Computed values

Y$_{4}$Ga$_{2}$Sn$_{5}$ in P2/m, monoclinic was studied in DFT (r2SCAN), where its mean Y Bader volume equals 17.6 Å³, its mean Ga Bader volume equals 23.9 Å³ and its mean Sn Bader volume equals 31.8 Å³.

TiVRhIn in F-43m was studied in DFT (r2SCAN), where its mean Ti Bader volume equals 10.9 Å³, its mean V Bader volume equals 13.2 Å³, its mean Rh Bader volume equals 22.0 Å³ and its mean In Bader volume equals 18.0 Å³.

La8As3NSe4 in R-3m was studied in r²SCAN+rVV10, where its mean La Bader volume equals 23.0 Å³, its mean As Bader volume equals 33.3 Å³, its mean N Bader volume equals 20.8 Å³ and its mean Se Bader volume equals 33.5 Å³.

Within DFT (r2SCAN), Mn2Cu4InSn in R-3m is found to have a mean Mn Bader volume of 12.5 Å³, a mean Cu Bader volume of 14.2 Å³, a mean In Bader volume of 17.4 Å³ and a mean Sn Bader volume of 19.2 Å³.

Within DFT (r2SCAN), NiRuAl$_{2}$ in P4/mmm, tetragonal is found to have a mean Ni Bader volume of 17.0 Å³, a mean Ru Bader volume of 22.4 Å³ and a mean Al Bader volume of 5.5 Å³.

NbIr$_{2}$Te$_{6}$ in C2/m, monoclinic was studied in r²SCAN+rVV10, where its mean Ir Bader volume equals 20.2 Å³, its mean Nb Bader volume equals 16.0 Å³ and its mean Te Bader volume equals 28.6 Å³.

Ta$_{4}$NbIn in C2/m, monoclinic was studied in DFT (r2SCAN), where its mean Ta Bader volume equals 18.5 Å³, its mean Nb Bader volume equals 17.0 Å³ and its mean In Bader volume equals 20.7 Å³.

Ba$_{4}$MgAu$_{3}$ in Pmm2, orthorhombic was studied in DFT (r2SCAN), where its mean Ba Bader volume equals 33.4 Å³, its mean Mg Bader volume equals 29.2 Å³ and its mean Au Bader volume equals 42.0 Å³.

Within r²SCAN+rVV10, Cd$_{3}$In$_{4}$Cl$_{10}$ in I4/mmm, tetragonal is found to have a mean Cd Bader volume of 14.9 Å³, a mean In Bader volume of 32.4 Å³ and a mean Cl Bader volume of 29.8 Å³.

Within DFT (r2SCAN), CaAu$_{2}$In$_{2}$ in P2$_{1}$/m, monoclinic is found to have a mean Ca Bader volume of 14.6 Å³, a mean Au Bader volume of 28.1 Å³ and a mean In Bader volume of 23.4 Å³.

Within DFT (r2SCAN), Y$_{2}$Ni$_{5}$Cu$_{5}$ in Pmmm, orthorhombic is found to have a mean Y Bader volume of 14.6 Å³, a mean Ni Bader volume of 13.4 Å³ and a mean Cu Bader volume of 13.8 Å³.

Within DFT (r2SCAN), Mg$_{4}$Pd$_{4}$Pt$_{5}$ in I4/m, tetragonal is found to have a mean Mg Bader volume of 5.2 Å³, a mean Pd Bader volume of 18.2 Å³ and a mean Pt Bader volume of 21.1 Å³.